We ran WC on the (100) facet of tetragonal ordered Mg$_{0.4}$Cd$_{0.6}$S (#119) (6.1-Å-thick slab) and found that its electron affinity is 3.58 eV.
When a neutral fluorine monovacancy (site 3 of 3) in a sheet of HfSn$_2$F$_8$ (calculated in a cell of 33 atoms) is calculated with hybrid DFT (HSE06) (remark: doubtful), the electron affinity is 2.96 eV.
When the (001) facet of monoclinic AgBS$_2$ (#15) (11.6-Å-thick slab) is calculated with DFT (PBEsol), the electron affinity is 4.12 eV.
When a 2D slab of 1T-platinum diselenide (#164) (thickness of 2 layers) is calculated with rev-vdW-DF2, the electron affinity is 4.86 eV.